Simulation summary

Compound & Space group & System & Theory & Remark & Result \\
\hline
hydroxylated bixbyite In2O3(111), with 3.4 bridging OH per nm², after adsorbing 0.6 HCl per nm² & - & reaction HCl(g) → HCl(surface, split or whole), 1.78 nm² cell & rev-vdW-DF2//r2SCAN+rVV10 & not checked against measurements; a rebuilt layer, which a real surface needn't reach & cumulative average reaction energy up to this coverage, starting from zero -1.91 eV \\
MoSi2(10-11) surface reaction SiBr3I* → SiBr2I* + Br* (hexagonal crystal structure, Si-terminated slab) & - & - & optB88-vdW//rev-vdW-DF2 & the same calculation in rev-vdW-DF2 missed its lab check; the surface itself rearranges & activation energy from the adsorbed reactant 0.49 eV; apparent activation energy relative to the gas-phase reactant -0.25 eV \\
α-Al2O3 & R-3c & Cl migration by the interstitial mechanism, path: the lowest for long-range travel, charge +1 & r2SCAN & a rival form or path lies close; not checked against measurements & lowest principal value of the elastic dipole difference, saddle point minus orientation-averaged ground state (positive = expansive) -16.7 eV; intermediate principal value of the saddle-point elastic dipole tensor relative to the orientation-averaged ground state (positive = expansive) -2.9 eV; maximum eigenvalue of the elastic dipole difference P_saddle − ⟨P_gs⟩, with ⟨ ⟩ the average over orientations (positive = expansive) 13.2 eV \\
Br-covered Cu(100) at a coverage of 15.8 Br atoms/nm², starting from the clean surface & - & reaction 1/2 Br2(g) → Br(surface), 1.01 nm² surface cell & rev-vdW-DF2//r2SCAN+rVV10 & r2SCAN+rVV10 missed its lab check; a rebuilt layer, which a real surface needn't reach & cumulative average reaction energy up to this coverage, starting from zero -1.18 eV; avg. reaction energy, initial coverage 11.8 nm⁻², final coverage as stated -0.67 eV \\
N-doped amorphous Ga-Zn-O (one N_O, Ga:Zn = 1:2) & - & at an O site with original bond lengths of 1.86 and 1.87 Å (Ga–O) and 2.00 Å (Zn–O), E_F at the CBM, relative to ½N2 and ½O2 & HSE06 & a learned potential made the glass; not checked against measurements, and a related check on crystals missed; a single hole may be bound too weakly; one site in one model & energy of formation for charge state 0 4.51 eV \\
gas-phase reaction AlBr3 → AlBr2 + Br & - & - & a collision-limit estimate on CCSD(T)//PBE0-D3(BJ) with Lindemann falloff & not checked against measurements & log k upper limit (base 10, k in s⁻¹) at 300 °C and 100 Pa N2 -23.4 \\
W_Ta substitutional defect in amorphous Ni50Ta50 & - & unweighted average over sites & PBEsol on r2SCAN geometries & the same calculation in r2SCAN missed its lab check; a learned potential made the glass; only 2 sites gave a value; sites were chosen for an easy hop of the host's atom & ΔQ relative to Ta self-diffusion (ΔE_m − E_b, vacancy mechanism, E_b > 0 for attraction) 0.72 eV \\
Mo in place of one Si atom 4.2 Å below the Si-terminated MnP-type RhSi(011) surface & - & axes b < a < c & r2SCAN+rVV10 on rescaled rev-vdW-DF2 geometries & the same calculation in rev-vdW-DF2 missed its lab check on pure metals; a whole plane shifted sideways, so it may depend on the slab's size & substitutional energy of Mo at the Si site (μ_Mo and μ_Si from the pure solids) 3.55 eV \\
a-InGaZnO4 (low density, 5.53 g/cc) & - & Ga atom (bonded to 4 O; 2.48 Å from the defect) at an O vacancy (charge +2; the missing O was bonded to 3 In and 1 Ga; nearest metals In at 1.7 Å, Ga at 2.5 Å, In at 2.5 Å, In at 2.6 Å and Zn at 3.0 Å) & LAK on r2SCAN geometries & such values missed their lab check; a learned potential made the glass; includes a lasting rearrangement of the glass & ⁷¹Ga QCC (C_Q) 19.7 MHz \\
pristine TiN(100) & - & reaction RuCp2 → C10H9Ru* + H* (by C-H scission, with the H going to the surface's N; RuCp2 = bis(cyclopentadienyl)ruthenium), 1.16 nm² supercell & r2SCAN+rVV10 & - & QTAIM charge of the reacting Ti atom at the transition state 1.88 e; QTAIM charge of the reacting N atom at the transition state -1.74 e; QTAIM charge of the reacting C atom at the transition state -0.45 e; QTAIM charge of the reacting H atom at the transition state 0.35 e \\
diamond cubic Si & Fd-3m & vacancy of Si next to interstitial H, charge -1, spin 1, about C3v symmetry, nucleus: Si with 4 Si at 2.36 Å, 3.95 Å from the atom with the most spin, mean of 3 alike & DD-PBE0 on HSE06 geometries & the ground state is unsure & spin density integrated over the atom's Voronoi cell 0.024 electrons \\
Cu atom dissolved interstitially in amorphous NbN & - & starting positions at the largest voids, after relaxation, mean over sites & r2SCAN & a learned potential made the glass & Bader charge of Cu at rest 0.03 e; Bader volume of Cu at its equilibrium site 13.3 Å3; Cu magnetic moment at the energy minimum 0.0 Bohr magnetons; d_NN of Cu at its relaxed site 1.96 Å \\
ordered Hf0.5Zr0.5O2 & No. 7 & C_O-V_O pair, polar orthorhombic phase, Hf and Zr in alternate (001) planes, charge +1, spin 1/2, on the O site with 2 Hf and 2 Zr at a mean 2.19 Å and the O site with 2 Hf and 2 Zr at a mean 2.19 Å, about C1 symmetry, nucleus: Zr with 6 O at 2.06 to 2.37 Å and 1 C at 2.45 Å, 2.45 Å from the atom with the most spin & DD-PBE0 on HSE06 geometries & this charge is never the stable one; the isotropic part is numerically unsure by about 3 MHz; the isotropic part lacks core polarization & ⁹¹Zr isotropic hyperfine coupling constant -20.0 MHz \\
low quartz (SiO2) & - & Hg_Si, most stable configuration of each charge state & r2SCAN & not checked against measurements & lowest principal elastic dipole moment at charge -2 and E_F = E_v (positive sign: defect expands the lattice) 1.2 eV; middle of the three eigenvalues of the elastic dipole P, charge state q = -2, Fermi level pinned at the VBM, P > 0 for expansion 4.7 eV; P_1 in the -2 charge state for E_F = E_v (elastic dipole principal values ordered P_1 ≥ P_2 ≥ P_3, positive for dilatation of the crystal) 10.3 eV \\
(0001) surface of β-Si3N4 with NH2 and NH coverages of 6.0 and 6.0 nm⁻² & - & Ru atom (in C7H9Ru; bonded to 5 C, and to 2 N of the surface) of the adsorbed product of the step N-H* + Ru(EtCp)2 → N-Ru(EtCp)* + EtCpH, at a coverage of 0.67/nm² & HSE06 ΔSCF on r2SCAN+rVV10 geometries & not checked against measurements; the product may have lower forms; less sure for a transition metal in a compound & core-level Ru 3d5/2 binding-energy shift (relative to Ru bonded to 10 C in gaseous Ru(EtCp)2) -1.15 eV \\
Al7BN8 & Cm & La on B's site, an ordered alloy & r2SCAN with HSE06 band edges + a polaron self-interaction correction & less sure for a partly filled d or f shell; the host's gap may be too narrow; the carriers may be the host's own & (1+/0) CTL above the VBM 0.50 eV; donor ionization energy (1+/0) 4.59 eV \\
dissociation of SiH3Br into SiH2Br and H in the gas phase & - & - & r2SCAN-D4//ωB97X-D3(BJ) & not checked against measurements & bond strength (BDE, 0 K) 3.65 eV \\
neutral Li atom interacting with a neutral Na atom in vacuum & - & lowest-energy state found, zero impact parameter, as a function of c.m. collision energy & scalar-relativistic r2SCAN & not checked against measurements & internuclear separation at closest approach for E = 1000 eV 0.1811 Å; internuclear separation at closest approach for E = 3000 eV 0.0927 Å \\
the reaction SiH2I* → SiHI* + H* on Si-terminated Mo5Si3(110) & - & - & rev-vdW-DF2 & not checked against measurements & ΔE_rxn (species adsorbed separately) -0.10 eV \\
gas-phase dissociative ionization e⁻ + InMe2(NH3) → InMe2⁺ + NH3 + 2 e⁻ & - & - & CCSD(T)//ωB97X-D3(BJ) & not checked against measurements & thermodynamic threshold (T = 0 K) 6.37 eV \\
3L-MoSe2 in the AbA-BcB-AbA configuration & - & stacking notation starts at the bottom, capitals mark anions & rev-vdW-DF2 & not checked against measurements & calculated bandgap energy 1.01 eV \\
gaseous HfH2Cl & - & name: chlorodihydridohafnium & B2GP-PLYP-D3(BJ)//ωB97X-D3(BJ) & not checked against measurements & IP_vert 7.91 eV; adiabatic ionization energy (AIE) 7.40 eV; vertical electron affinity (VEA) 0.72 eV; adiabatic electron affinity 0.70 eV; vertical detachment energy (VDE) of the anion 1.03 eV \\
the reaction SiHF* → SiH* + F* on Si-terminated Mo3Si(110) & - & - & rev-vdW-DF2 & not checked against measurements & ΔE_rxn (species adsorbed separately) 0.15 eV \\
amorphous oxide with a metal composition of In:Ga:Zn = 4:1:1 & - & In atom (neighbours O at 2.11, 2.11, 2.20, 2.21, 2.27 and 2.38 Å; nearest metal In at 3.30 Å; 2.59 Å from the defect) at interstitial H (charge +1; as a hydroxyl; nearest metals In at 2.3 Å, In at 2.6 Å, Zn at 2.6 Å, In at 2.6 Å and In at 2.8 Å) & HSE06 ΔSCF on r2SCAN geometries & not checked against measurements; a learned potential made the glass; without the cell's charged background, about 0.2 eV higher per unit of positive charge & ΔBE(In 3d) relative to the In mean in the defect-free film -0.23 eV \\